DFT results

We ran PBEsol + Boltzmann transport with a constant mean free path on Ta<sub>2</sub>B (ditantalum boride) (I4/mcm) (r2SCAN-relaxed structure) (remark: the same calculation in r2SCAN missed its lab check; the lattice has imaginary phonons at 295 K in one or more functionals; so anisotropic that a polycrystal's value can lie far from the mean) and found that its ordinary R<sub>H</sub> (B ∥ a, B → 0, 295 K) is -1.60 ×10⁻¹⁰ m³/C, its normal Hall coefficient at 295 K in a weak magnetic field parallel to c (negative for n-type conduction) is -0.132 ×10⁻¹⁰ m³/C and its direction-averaged initial slope dρ_H/dB of the ordinary Hall resistivity at 295 K (negative if electron-like) is -1.11 ×10⁻¹⁰ m³/C.